First-principles data

With rev-vdW-DF2, we obtain for the surface reaction RuCl4(ads) + Si(ads) → RuCl3(ads) + SiCl(ads) on Ru(0001) (remark: this method puts whole depositions too far uphill) a reaction energy relative to isolated adsorbed species, without coadsorbate interactions of 0.29 eV.